{"compound": "PdNiSi4", "space_group": "R-3m", "method": "GGA-PBEsol", "DOS within ~0.2 eV of E_F [states/eV per atom]": 0.338}
{"compound": "Co2PtCu", "space_group": "Cm", "method": "r²SCAN", "DOS within ~0.2 eV of E_F [states/eV per atom]": 0.734, "average band velocity magnitude at E_F [10⁵ m/s]": 3.329, "spin polarisation in the vicinity of the Fermi level [%]": -59.60, "maximum spin magnetic moment on a single atom [μB]": 2.034}
{"compound": "rock-salt cerium monoxide", "system": "ε_biax = -1.5% in the (111) plane", "method": "GGA-PBE", "remark": "doubtful", "DOS within ~0.2 eV of E_F [states/eV per atom]": 2.484}
{"compound": "NbW2CN2", "space_group": "Cm", "system": "+1.5% biaxial strain in (001), no Poisson relaxation", "method": "WC", "DOS within ~0.2 eV of E_F [states/eV per atom]": 0.312}
{"compound": "MoVS4", "space_group": "P-6m2", "method": "WC", "DOS within ~0.2 eV of E_F [states/eV per atom]": 0.391, "spin polarisation in the vicinity of the Fermi level [%]": -27.38, "maximum spin magnetic moment on a single atom [μB]": 0.538}
{"compound": "Sr2ZrRuO6", "space_group": "P4/mmm", "system": "under 2 GPa", "method": "GGA-PBE", "remark": "doubtful", "DOS within ~0.2 eV of E_F [states/eV per atom]": 0.278, "maximum spin magnetic moment on a single atom [μB]": 1.392}
{"compound": "W2As3", "space_group": "C2/m", "system": "+1.6% uniaxial strain along [100]", "method": "GGA-PBE", "DOS within ~0.2 eV of E_F [states/eV per atom]": 0.392, "strain energy per atom [meV/atom]": 1.535, "uniaxial stress σ (positive in tension) [GPa]": 1.636}
{"compound": "La2Pd2Cd", "space_group": "P4/mbm", "method": "rSCAN", "remark": "doubtful", "DOS within ~0.2 eV of E_F [states/eV per atom]": 0.666}
{"compound": "ZnSiN2 (zinc silicon nitride)", "space_group": "P-6m2", "method": "PBE+D3(BJ)", "DOS within ~0.2 eV of E_F [states/eV per atom]": 0.271, "average band velocity magnitude at E_F [10⁵ m/s]": 5.059}
{"compound": "ReMoS4", "system": "2D form", "method": "GGA-PBEsol", "DOS within ~0.2 eV of E_F [states/eV per atom]": 0.495}
{"compound": "Ag2B", "space_group": "P4_2/mnm", "method": "GGA-PBEsol", "DOS within ~0.2 eV of E_F [states/eV per atom]": 0.366}
{"compound": "TaSnS2Se2", "space_group": "P3m1", "system": "ε_biax = -2.4% in the (0001) plane", "method": "LDA", "DOS within ~0.2 eV of E_F [states/eV per atom]": 0.313}
{"compound": "CsCl-type MgAu", "method": "revPBE+D3(BJ)", "DOS within ~0.2 eV of E_F [states/eV per atom]": 0.276, "average band velocity magnitude at E_F [10⁵ m/s]": 13.49}
{"compound": "ScVSi2", "space_group": "Pmma", "system": "under 7.5 GPa", "method": "r²SCAN", "DOS within ~0.2 eV of E_F [states/eV per atom]": 0.786}
{"compound": "Nb2CN", "space_group": "Imm2", "system": "-1.5% biaxial strain in the (010) plane", "method": "GGA-PBE", "DOS within ~0.2 eV of E_F [states/eV per atom]": 0.501, "average band velocity magnitude at E_F [10⁵ m/s]": 3.489, "strain energy per atom [meV/atom]": 11.16, "average in-plane normal stress (+ tensile, − compressive) [GPa]": -10.71}
{"compound": "HfW2MoN4", "space_group": "P-3m1", "system": "ε_biax = +1.5% in the (10-10) plane", "method": "r²SCAN", "DOS within ~0.2 eV of E_F [states/eV per atom]": 0.344, "strain energy per atom [meV/atom]": 10.22, "average in-plane normal stress (+ tensile, − compressive) [GPa]": 10.43}
{"compound": "orthorhombic nickel monogermanide", "space_group": "Pnma", "method": "GGA-PBEsol", "DOS within ~0.2 eV of E_F [states/eV per atom]": 0.304, "T_m [K]": 1113, "experimental value": "melting point = 860 °C"}
{"compound": "Si3C", "space_group": "R3m", "system": "-3% uniaxial strain along [0001]", "method": "LDA (VWN)", "DOS within ~0.2 eV of E_F [states/eV per atom]": 0.197, "average band velocity magnitude at E_F [10⁵ m/s]": 6.951}
{"compound": "CuAl", "space_group": "Pm-3m", "method": "PBE+SOC", "DOS within ~0.2 eV of E_F [states/eV per atom]": 0.346, "average band velocity magnitude at E_F [10⁵ m/s]": 9.009}
{"compound": "Nb4TiCN4", "space_group": "R3m", "system": "under 2.5 GPa", "method": "GGA-PBE", "DOS within ~0.2 eV of E_F [states/eV per atom]": 0.450}
{"compound": "Co3Fe", "space_group": "Pm-3m", "method": "MS2", "DOS within ~0.2 eV of E_F [states/eV per atom]": 0.640, "spin polarisation in the vicinity of the Fermi level [%]": -57.35, "maximum spin magnetic moment on a single atom [μB]": 2.776}
{"compound": "Mo2SiN", "space_group": "P4/mmm", "method": "GGA-PBEsol", "DOS within ~0.2 eV of E_F [states/eV per atom]": 0.898, "average band velocity magnitude at E_F [10⁵ m/s]": 3.481}
{"compound": "NiCu", "space_group": "Pm-3m", "system": "under 12 GPa", "method": "GGA-PBEsol", "remark": "doubtful", "DOS within ~0.2 eV of E_F [states/eV per atom]": 1.195, "spin polarisation in the vicinity of the Fermi level [%]": -44.47}
{"compound": "CoSi (cobalt monosilicide)", "space_group": "P6_3/mmc", "system": "relaxed from the NiAs structure type", "method": "GGA-PBE", "DOS within ~0.2 eV of E_F [states/eV per atom]": 0.493, "average band velocity magnitude at E_F [10⁵ m/s]": 5.318}
{"compound": "InBi3Te3", "space_group": "R3m", "system": "ε_biax = +3% in the (0001) plane", "method": "PBE+D3(BJ)", "remark": "doubtful: the average over energy may be far from the value at the Fermi level itself, and can even change the other way", "DOS within ~0.2 eV of E_F [states/eV per atom]": 0.514}
{"compound": "SrTiNi2Bi2", "space_group": "R3m", "method": "vdW-DF-cx", "remark": "doubtful", "DOS within ~0.2 eV of E_F [states/eV per atom]": 0.235}
{"compound": "TaNbMo2Se8", "system": "2D form, uniaxial strain ε_yy = +1.5%, y in-plane and ⊥ shortest lattice vector", "method": "r²SCAN", "DOS within ~0.2 eV of E_F [states/eV per atom]": 0.480, "strain energy per atom [meV/atom]": 2.220, "uniaxial stress as force per unit width (positive for tension) [N/m]": 1.441}
{"compound": "LaYCo4P4", "space_group": "C2/m", "system": "magnetic moments reversed on every other (110) plane", "method": "GGA-PBE", "DOS within ~0.2 eV of E_F [states/eV per atom]": 1.167, "maximum spin magnetic moment on a single atom [μB]": 0.113, "ΔE vs. the FM-initialized calculation [meV per Co atom]": 74.67}
{"compound": "Li3Cu", "space_group": "Pm-3m", "method": "WC", "DOS within ~0.2 eV of E_F [states/eV per atom]": 0.362, "G_VRH [GPa]": 13.01, "Young's modulus E in the Hill approximation [GPa]": 34.12, "C11 [GPa]": 37.01, "C12 [GPa]": 26.75, "C44 [GPa]": 23.78}
{"compound": "WHfO4", "space_group": "Cmmm", "system": "ε_biax = +1.2% in the (001) plane", "method": "WC", "DOS within ~0.2 eV of E_F [states/eV per atom]": 0.728}
{"compound": "WNbSiGe", "space_group": "Pmm2", "method": "MS2", "DOS within ~0.2 eV of E_F [states/eV per atom]": 0.517}
{"compound": "CoNi3Ge4", "space_group": "Pm", "system": "-3% uniaxial strain along [001]", "method": "GGA-PBE", "DOS within ~0.2 eV of E_F [states/eV per atom]": 0.345}